Simulation summary

| Crystal | Space group | Method | Remark | Mixing energy relative to CsRbMg2P2 and CsRbCd2P2 in the P4mm structure [meV atom⁻¹] |
|---|---|---|---|---|
| Cs2Rb2MgCd3P4 | Fmm2 | HSE06 | doubtful: it includes the strain energy of another functional's geometry | -3.575 |